DFT results

We ran transition-state theory on r2SCAN+rVV10 (no better than guessing on published processes) on the initial uptake of MoOCl4 with no inhibitor on clean molybdenum (110) versus OH-terminated amorphous HfO2 (6.7 OH/nm²) (gas-phase precursor at a pressure of 10 Pa) (remark: this method missed its lab check on sticking probabilities; first steps on ideal surfaces, not a film's selectivity; one patch of a glass that a learned potential made; this approach missed its lab check on selectivity; uptake on HfO2 may be too low; uptake on Mo(110) may be too high) and found that its log10 of the uptake rate on Mo(110) over that on HfO2 (250 °C) is 1.5, its log10 of the uptake rate on Mo(110) over that on HfO2 (400 °C) is 2.1 and its log10 of the uptake rate on Mo(110) over that on HfO2 (550 °C) is 3.2.